Computed values

[CCSD(T)//ωB97X-D3(BJ)] gas-phase dissociative ionization e⁻ + SnCl2(OMe) → SnCl2⁺ + OCH3 + 2 e⁻ (remark: not checked against measurements): 0 K thermochemical threshold energy = 11.35 eV
[r2SCAN-D4//ωB97X-D3(BJ)] gas-phase dissociative electron attachment e⁻ + TaF5(py) → TaF4(py)⁻ + F, py: pyridine (remark: not checked against measurements; a ground state's spin is unsure): 0 K thermochemical threshold energy = 5.14 eV
[CCSD(T)//ωB97X-D3(BJ)] gas-phase dissociative ionization e⁻ + MeN=CH2 → CH2NCH2 + H⁺ + 2 e⁻, parent molecule: N-methylmethanimine: 0 K thermochemical threshold energy = 17.36 eV
[r2SCAN-D4//ωB97X-D3(BJ)] gas-phase dissociative electron attachment e⁻ + InMe2(vinyl) → InMe2⁻ + C2H3 (remark: not checked against measurements): 0 K thermochemical threshold energy = 1.60 eV